Computed values

When L12 Ag3Au (Pm-3m, cubic) is calculated with SevenNet-l3i5 (machine-learned potential), the bulk modulus is 105 GPa.
We ran LDA on S4SnTl4 (P-43m, cubic) and found that its bulk modulus is 40 GPa.